* Rb3LaPu2S6 in C2/m: r2SCAN+rVV10 hole mass (at 2° from a) 5.1 m_e, hole mass (along b) 14 m_e
* KCe(CO3)(PO4) in P2_1: r²SCAN hole mass (along a) 4.0 m_e
* Cs4(O2)F3 in C2/c: r2SCAN+rVV10 hole mass (at 10° from the normal to the bc plane) 9.8 m_e
* scheelite-type YAsO4: r²SCAN hole mass (in the ab plane) 2.9 m_e, hole mass (along c) 8.2 m_e
* CeMgS3 in P2_1/m: r²SCAN hole mass (at 10° from [10−1]) 0.25 m_e, hole mass (along b) 0.51 m_e, hole mass (at 12° from [101]) 0.78 m_e
* Ni2MnGeO6 in R3: r2SCAN+U hole mass (in the ab plane) 3.4 m_e, hole mass (along c) 2.6 m_e
* Bi4Se3S3 in Pmc2_1: r2SCAN+rVV10 hole mass (along b) 0.77 m_e, hole mass (along a) 0.95 m_e, hole mass (along c) 2.0 m_e
* BiSbO3 in Pnnm: r2SCAN+rVV10 hole mass (along c) 0.55 m_e, hole mass (along a) 4.3 m_e, hole mass (along b) 27 m_e
* AgPdAuO4 in Imma: r²SCAN hole mass (along b) 1.5 m_e, hole mass (along a) 2.0 m_e, hole mass (along c) 3.5 m_e
* Ba4FeGa2S6F4 in Pnma: r²SCAN hole mass (along c) 18 m_e, hole mass (along a) 42 m_e
* LaMg2CrH8 in P-3m1: r²SCAN hole mass (in the ab plane) 1.5 m_e
* C10H22O4 in P2_1/c: r2SCAN+rVV10 hole mass (along b) 2.2 m_e, hole mass (at 2° from a) 31 m_e
* CsVIO6 in P312: r²SCAN hole mass (in the ab plane) 2.9 m_e
* K2Tl3AgBr6 in C2/m: r2SCAN+rVV10 hole mass (along [101]) 0.83 m_e, hole mass (along b) 7.2 m_e, hole mass (at 2° from [10−1]) 28 m_e
* GeV3O9 in Cc: r2SCAN+U hole mass (at 5° from c) 2.9 m_e, hole mass (along b) 3.3 m_e, hole mass (at 5° from the normal to the bc plane) 19 m_e
* Na3Sr2EuBiAs2 in Amm2: r2SCAN+rVV10 hole mass (along a) 2.9 m_e
* Cs2TlMg2Br7 in I4/mmm: r2SCAN+rVV10 hole mass (in the ab plane) 2.7 m_e
* C8H7N3O4 in P-1: r2SCAN+rVV10 hole mass (at 23° from [10−1]) 4.0 m_e, hole mass (at 17° from [1−11]) 24 m_e
* Li6ZnO4 in P4_2/nmc: r²SCAN hole mass (in the ab plane) 3.1 m_e, hole mass (along c) 4.8 m_e
* nitronium nitrate (N2O5) in P63/mmc: r2SCAN+rVV10 hole mass (in the ab plane) 2.7 m_e, hole mass (along c) 26 m_e
* Cs6NiSi2S8 in P-1: r2SCAN+rVV10 hole mass (at 8° from [10−1]) 12 m_e, hole mass (at 15° from [111]) 48 m_e
* C8H6N2O2 in P-1: r2SCAN+rVV10 hole mass (at 8° from a) 2.5 m_e, hole mass (at 4° from b) 5.1 m_e, hole mass (at 4° from the normal to the ab plane) 26 m_e
* Ag6Si2O7 in P2/c: r²SCAN hole mass (along b) 2.6 m_e, hole mass (at 15° from [10−1]) 6.6 m_e, hole mass (at 3° from [101]) 9.7 m_e
* MoO3 in Pc: r2SCAN+rVV10 hole mass (along c) 1.5 m_e, hole mass (along b) 2.4 m_e